compound	symmetry	functional	volume per atom [A^3/atom]
TiMo	Imma, no. 74	EAM (force field)	16.5